Simulation summary

r²SCAN+rVV10 predicts that the band of the Si-H stretch of SiH bonded to three Si (3 modes per cell) at the reacting site after the step SiH2Cl2(g) → SiHCl2* + H* (at two bonded surface atoms (bare Si and bare Si)) on otherwise H-saturated Si(110) surface (A_cell = 1.3 nm²) (remark: the product may have lower forms) has an average length of the stretching bonds of 1.492 Å and an axial component of the bond's Cartesian interatomic force constant of 16.0 eV/Å².
rev-vdW-DF2 predicts that the band of the C-H stretch of CH2 bonded to C and N (the lower in wavenumber of 2 such; 5 modes per cell) at the reacting site after the step N-H* + Hf(NEtMe)4 → N-Hf(NEtMe)3* + HNEtMe on α-cristobalite SiO2(101) with 4.9 NH2 per nm² (1.6 nm² cell) (remark: one of several forms of this termination; the product may have lower forms) has an average length of the stretching bonds of 1.113 Å.